PBEsol gives Cs2HfCl6 (space group Fm-3m) (+3% biaxial strain in the (110) plane) a volume of 32.0 Å³ per atom.